Simulation summary

DFT (r2SCAN) predicts that KHSeO3 (potassium biselenite) (P-1, no. 2) has an enthalpy of formation of -1.3 eV atom⁻¹. In the lab, KHSeO3 (phase not stated) shows a formation enthalpy of -773.49 kJ/mol, or -1.3361 eV/atom (polycrystal, 298.15 K, solution calorimetry). HSE06+D3 predicts that Sc2BiSbSe6 (Cm, no. 8) (+1.5% shear strain between [001] and [010]) has an average nearest-neighbor distance ⟨d_NN⟩ of 2.701 Å, a shortest Sc–neighbor distance in the first coordination shell of 2.624 Å and a maximum first-shell bond length around scandium of 2.850 Å. HSE12s predicts that C6H9N3S2 (P21, no. 4) has a calculated minimum direct band gap of 2.555 eV and an orientationally averaged effective hole mass (harmonic average) of 1.971 m_0. DFT (PBEsol) predicts that Tl2TeO4 (I4/mmm) has an enthalpy of formation of -0.9 eV atom⁻¹. PET-OMat-S (machine-learned potential) gives PdNiSn6 (P-1, no. 2) a compression modulus of 62 GPa. DFT (r2SCAN) predicts that KRuF6 (potassium hexafluororuthenate(V)) (R-3, no. 148) has a lowest photon energy hν with α ≥ 10 μm⁻¹ of 3.679 eV, a R(589 nm) of 8.882 %, a real refractive index (589 nm) of 1.849, an absorption index k at 589 nm of 0.000, a real refractive index (193 nm) of 2.242 and an absorption index k at 193 nm of 0.343. TASK gives Ca4BiS2Cl (I4/mmm, no. 139) a calculated minimum direct band gap of 2.315 eV. DFT (PBEsol) gives SrCaFeGeO6 (I-4m2, no. 119) a density of states within about 0.4 eV of the Fermi energy of 0.352 states/eV per atom and a highest spin moment of any atom of 2.774 Bohr magnetons.